Calculated properties

Crystal & Space group & Functional & Mean atomic volume [Å3/atom] \\
\hline
YScSe$_2$ & #8 & r2SCAN & 22.3 \\
Fr$_2$HgF$_2$Cl$_2$ & #139 & PBEsol & 28.2 \\
Co$_4$InSn$_4$Pb$_3$ & #38 & r2SCAN & 19.0 \\
ScAgSe$_2$ & #19 & PBEsol & 21.3 \\